crystal; symmetry; theory; shear modulus (Hill average) [GPa]; Young's modulus (Hill average) [GPa]; elastic constant C11 [GPa]; elastic constant C12 [GPa]; elastic constant C13 [GPa]; elastic constant C33 [GPa]
GaInS₂; R3̄m; optB88-vdW; 19.94; 53.29; 86.45; 42.64; 37.99; 78.37
Cd2Zn3S4Te; R3m; DFT (PBEsol); 19.12; 52.00; 89.31; 47.12; 41.41; 121.1